Calculated properties

RPBE run on Rh self-diffusion along the coherent interface of Rh(111) with Ru(0001), matched at 1:1 surface cells, rotated by 0°, Ru strained by -0.6% and -0.6% (remark: the same calculation in r2SCAN missed its lab check; an idealized interface) finished: activation energy for diffusion along [-101] (including any defect formation energy) = 3.38 eV, activation energy for diffusion along [1-21] (including any defect formation energy) = 3.38 eV, activation energy in the easiest direction minus the bulk value = -0.06 eV
PBE0-D3(BJ)//ωB97X-D3(BJ) run on gas-phase dissociation c-C4F8O → C4F7O (SMILES F[C]1OC(F)(F)C(F)(F)C1(F)F) + F, parent molecule: octafluorotetrahydrofuran (remark: not checked against measurements) finished: 0 K bond dissociation energy = 5.01 eV
scalar-relativistic r2SCAN run on pair of neutral S and As atoms in vacuum, lowest electronic state found, head-on collision, by centre-of-mass energy (remark: not checked against measurements) finished: internuclear separation at closest approach for E = 1 eV = 1.591 Å, internuclear separation at closest approach for E = 3 eV = 1.538 Å, internuclear separation at closest approach for E = 10 eV = 1.416 Å, internuclear separation at closest approach for E = 30 eV = 1.235 Å, internuclear separation at closest approach for E = 100 eV = 0.969 Å, internuclear separation at closest approach for E = 300 eV = 0.722 Å
CCSD(T)//ωB97X-D3(BJ) run on the gas-phase dissociative ionization e⁻ + IrBr4 → IrBr3 + Br⁺ + 2 e⁻ (remark: not checked against measurements; a ground state's spin is unsure) finished: thermochemical threshold at 0 K = 13.43 eV
r2SCAN+rVV10 run on La-substituted polar orthorhombic Hf0.5Zr0.5O2 with La on 6.25% of cation sites and 1.56% of the O sites vacant to compensate it, (001) film at +3% biaxial strain, one quasi-random Hf15Zr15La2O63 cell, single domain, axis 1 the long one and 3 along the polarization as counted from fluorite (remark: not checked against measurements) finished: C11 = 85 GPa, C22 = 303 GPa, C33 = 306 GPa, C23 = 85 GPa, C13 = 23 GPa, C12 = 0.0 GPa
r2SCAN-D4/SMD//B3LYP-D4 run on Si–O bond cleavage in Si(OH)F2-OSiH3 (a cluster model of SiO2) by HF2⁻ in aqueous solution, 3 further explicit waters, etchant at 1 mol/L, associative path (remark: this method missed its lab check) finished: G_rel of the 4th TS (Si–O bond-breaking step, 25 °C, separated reactants as reference) = 0.1 kJ/mol, Gibbs free energy of the product complex relative to the separated reactants at 25 °C = -21.8 kJ/mol
harmonic transition-state theory on optB88-vdW//rev-vdW-DF2 run on CH3CH2CH2CH2(a) → CH3CH2CH2CH(a) + H(a) on CoSi(100)-Co/Si (remark: the same calculation in rev-vdW-DF2 missed its lab check on barriers) finished: log10(k_f/s⁻¹) at 200 °C = 7.4, log10(k_f/s⁻¹) at 300 °C = 8.3, log10(k_f/s⁻¹) at 400 °C = 9.0, 300 °C reverse rate constant per site at unit coverages, log10(k/s⁻¹) = 12.0
RPBE run on Al vacancy on Al-terminated A15 Mo3Al(210), ideal cut, lowest-energy termination (remark: the same calculation in r2SCAN missed its lab check on pure metals' adatoms; this ideal face wouldn't be stable in equilibrium) finished: activation energy for migration along [001] = 1.73 eV, activation energy for diffusion along [001] (formation + migration), stoichiometric crystal at 300 °C = 2.79 eV
r²SCAN run on substitutional nitrogen impurity (N_O) in amorphous InGaZnO4 prepared by melt quenching at 3 K/ps, charge -1, as a nitride ion, with N bonded to Ga at 1.94 Å, Ga at 1.96 Å, Zn at 2.02 Å, In at 2.15 Å (remark: a learned potential made the glass) finished: highest harmonic frequency from a partial Hessian of the defect atoms only = 638 cm^-1, AIM charge q(N) of that atom = -1.59 e
PBEsol ΔSCF on r2SCAN+rVV10 geometries run on gaseous trichlorosilane (SiHCl3), Si atom (bonded to H and 3 Cl), isolated molecule finished: Si 2p3/2 core ionization energy (vacuum-level reference, calibrated using one measured peak) = 109.38 eV, XPS chemical shift of Si 2p3/2 vs. Si bonded to 4 H in SiH4(g) = 2.28 eV
ωB97M-V//ωB97X-D3(BJ) run on Cl⁻ + Nb(SiH3)Cl3 dissociation channel of isolated Nb(SiH3)Cl4⁻ (remark: not checked against measurements) finished: ΔE of dissociation at 0 K = 2.61 eV
ωB97X-D3(BJ) run on gaseous ScH⁻, doublet, anion of: scandium monohydride finished: zero-point vibrational energy = 0.074 eV, harmonic frequency = 1200 cm^-1
rev-vdW-DF2 run on Si2H6_ad on the mixed Ni–Si termination of NiSi(111) already covered by Si adatoms at an areal density of 2.6 nm⁻², 1.16 nm² cell (remark: this method missed its lab check on clean surfaces; an adsorbed state may be short-lived; it binds differently on the clean surface) finished: change in E_ads with respect to the pristine surface (positive = less strongly bound) = 0.07 eV
r2SCAN-D4//ωB97X-D3(BJ) run on the reactant complex of the gas-phase reaction Mo(MeCp)(CO)2(NO) + Si(NH2)4 → Mo(NH2)(CO)2(NO) + Si(NH2)3(cyclo[C(CH3)CHCHCHCH]), singlet; second reactant: a molecular model of an amino group; surface modeled: silicon nitride (remark: not checked against measurements) finished: enthalpy change from the free reactants at 298 K = -22.9 kJ/mol
transition-state theory on HSE06-D3(BJ)//r2SCAN+rVV10 run on Si(110), with one H on each top Si atom, etch step (*Si)(*SiH)2Si(OH) + H2O(g) + H2O(g) → (*SiH)2Si(OH)2 + *SiH + H2O(g) (H2O breaking the Si-Si back bond, with a second H2O as the proton's relay), 1.25 nm² cell (remark: r2SCAN+rVV10 missed its lab check on barriers; a higher saddle may lie on the way) finished: log10 of the forward rate constant (s⁻¹) at 25 °C, starting from the adsorbed reactant = -16.9, log10 of the forward rate constant (s⁻¹) at 250 °C, starting from the adsorbed reactant = -5.1, log10 of the forward rate constant (s⁻¹) at 600 °C, starting from the adsorbed reactant = 1.1
RPBE on rescaled r2SCAN geometries run on Mo (molybdenum) (space group Im-3m), phosphorus at an interstitial site (P_i), most stable site, P next to 6 Mo, P taken from PH3 with release of H2 (remark: not checked against measurements) finished: dissolution energy neglecting zero-point vibrations = 3.81 eV, E_sol incl. r2SCAN ZPE = 3.66 eV
B2GP-PLYP-D3(BJ)//ωB97X-D3(BJ) run on gas-phase dissociation GaMe2(OH2) → GaMe2 + H2O (remark: not checked against measurements) finished: 0 K bond dissociation energy = 0.29 eV
HSE06 + Boltzmann transport with a constant mean free path run on CsCl-type LaAg (space group Pm-3m), r2SCAN structure (remark: the same calculation in r2SCAN missed its lab check; the lattice has imaginary phonons at 295 K in one or more functionals) finished: Hall carrier concentration n_H at 295 K (from the magnitude of the mean R_H) = 3.68 ×10²² cm⁻³, Hall mobility μ_H at 295 K per nanometer of mean free path = 1.35 cm²/(V s)
RPBE + Boltzmann transport run on CaNi2Si (space group P63/mmc) (remark: the same calculation in r2SCAN missed its lab check) finished: a-axis phonon-limited resistivity at 673 K = 21.3 uOhm cm, electrical resistivity due to phonon scattering at 673 K, current along c = 122 uOhm cm, average electrical resistivity over crystal directions at 673 K, phonon scattering only = 29.3 uOhm cm
r2SCAN+rVV10 run on hydrogen-passivated Ge(100)-2×1 surface with one hydrogen atom on each dimer atom, etch step (*Ge)2(*GeH)GeH + H2O(g) + NH3(g) → (*Ge)2(*GeH)Ge(OH) + H2(g) + NH3(g) (H2O replacing H, with NH3 as the proton's relay), 1.28 nm² cell (remark: its k-points omit Γ, so the gap may be too wide) finished: energy of the highest occupied state of the initial slab, referenced to vacuum = -4.92 eV, slab conduction band minimum (CBM) including surface states, relative to vacuum, before reaction = -3.54 eV, E_HOMO − E_vac of the slab (after the step, any gaseous product desorbed) = -4.95 eV
scalar-relativistic LDA run on an isolated pair of neutral I and W atoms, lowest electronic state found, relative to the separate atoms (remark: not checked against measurements; lacks spin-orbit coupling, which matters here) finished: E_int at R = 1.2 Å = 129.7 eV, E_int at R = 1.3 Å = 85.96 eV, E_int at R = 1.4 Å = 57.06 eV, E_int at R = 1.5 Å = 36.69 eV, E_int at R = 1.6 Å = 23.11 eV, E_int at R = 1.8 Å = 7.447 eV
DD-RSH-CAM run on ordered Hf0.5Zr0.5O2 (space group P2_1), lanthanum-on-hafnium substitution (LaHf), an ordered alloy finished: nearest-neighbor La-O distance (charge state +1) = 2.30 Å, off-center displacement of La (charge state +1) = 0.22 Å, nearest-neighbor La-O distance (charge state -1) = 2.22 Å, off-center displacement of La (charge state -1) = 0.14 Å
CCSD(T) with measured sublimation enthalpies and rev-vdW-DF2's formation energy of the solid run on reaction Ti(N(CH3)2)2Cl2(g) + 4 SiHCl3(g) → TiSi2(s) + 2 SiCl4(g) + 2 CH3NCH2(g) + 6 HCl(g) finished: Δ_rH(298 K) = 6.67 eV
transition-state theory with Eckart tunneling on r2SCAN-D4//ωB97X-D3(BJ) run on insertion BBr3(g) + SiCl2(g) → BBr2SiBrCl2(g) (remark: the same calculation in ωB97M-V missed its lab check on rates; overstated, as the saddle lies below the reactants; may be far slower at low pressure) finished: log10 of the high-pressure-limit rate constant (cm³ molecule⁻¹ s⁻¹) at 100 °C = -13.2, log10 of the high-pressure-limit rate constant (cm³ molecule⁻¹ s⁻¹) at 200 °C = -13.4, log10 of the high-pressure-limit rate constant (cm³ molecule⁻¹ s⁻¹) at 300 °C = -13.6, log10 of the high-pressure-limit rate constant (cm³ molecule⁻¹ s⁻¹) at 400 °C = -13.7
ωB97M-V//ωB97X-D3(BJ) run on the gas-phase dissociative electron attachment e⁻ + Hf(NH2)2(NMe2) → Hf(NH2)(NMe2)⁻ + NH2 (remark: not checked against measurements) finished: thermochemical threshold at 0 K = 4.24 eV
harmonic transition-state theory on RPBE//rev-vdW-DF2 run on the reaction CHOH* → COH* + H* on Co(0001) (remark: no saddle was found on the path) finished: log10(k_f/s⁻¹) at 200 °C = 12.0, log10(k_f/s⁻¹) at 300 °C = 12.4, log10(k_f/s⁻¹) at 400 °C = 12.6, 300 °C reverse rate constant per site at unit coverages, log10(k/s⁻¹) = 5.6
LAK on r2SCAN geometries run on amorphous phase of In-Ga-Zn-O with 1:3:6 cation stoichiometry, O atom (bonded to 2 In and 1 Ga at 1.88 to 2.21 Å), defect-free, quenched sample 2 (remark: such values missed their lab check; a learned potential made the glass; the sign means little, as η is near 1) finished: electric quadrupole coupling constant C_Q of the O-17 nucleus = -1.83 MHz
HSE run on (Al,Ga):Hf0.5Zr0.5O2, tetragonal P42/nmc, 3.12% Al plus 3.12% Ga cation-site substitution with compensating vacancies on 1.56% of O sites, stress-free, one quasi-random Hf15Zr15AlGaO63 cell (remark: not checked against measurements; the tetragonal cell is distorted, and is tetragonal only on average) finished: shortest lattice parameter of the pseudocubic cell = 5.059 Å, middle pseudocubic lattice parameter = 5.064 Å, longest pseudocubic lattice parameter = 5.189 Å
ωB97X-D3(BJ) run on the gas-phase ligand exchange Ti(N(CH3)2)4 + Si2H6 → TiH(N(CH3)2)3 + CH3N(CH3)SiH2SiH3 finished: d(Ti–H) of the new bond in the first product = 1.73 Å, MBO(Ti–H) for the new bond in the first product = 0.92, Hirshfeld charge q(Ti) in the first product = 0.43 e, length of the newly formed Si–N bond in the second product = 1.72 Å, Mayer bond order of the new Si-N bond in the second product = 1.12, net charge on the second product's reaction-site silicon from Hirshfeld population analysis = 0.26 e
HSE06 on r2SCAN geometries run on amorphous phase of In-Ga-Zn-O with 1:1:4 cation stoichiometry, O atom (bonded to 3 In and 1 Zn; 3.46 Å from the defect) at interstitial H (charge -1; as H on metal; nearest metals Zn at 1.6 Å, Zn at 1.8 Å, In at 2.9 Å, Zn at 3.0 Å and In at 3.3 Å) (remark: such values missed their lab check; a learned potential made the glass; usually not the lowest form at this charge) finished: electric quadrupole coupling constant C_Q of the O-17 nucleus = -2.64 MHz
rev-vdW-DF2 run on the reaction CH3CH(CH2)NCHCNCCH2* → CH3CH(CH2)NCHCNC* + CH2* on Ni-terminated δ-Ni2Si(100) (axes b < a < c) (remark: this method missed its lab check) finished: forward activation barrier from the adsorbed reactant = 1.42 eV
r²SCAN run on CoSi2 (space group Fm-3m), fluorite-type structure, in compression along [111], other stresses relaxed (remark: past the first instability in r2SCAN) finished: minimum Si–Si distance at maximum stress among atoms that are neighbors in the unstrained crystal = 2.41 Å, largest separation of initially neighboring silicon atoms at the highest stress reached = 2.91 Å, minimum Co–Si distance at maximum stress among atoms that are neighbors in the unstrained crystal = 2.12 Å, longest Co-Si distance at maximum stress among pairs that are neighbours in the undeformed lattice = 2.34 Å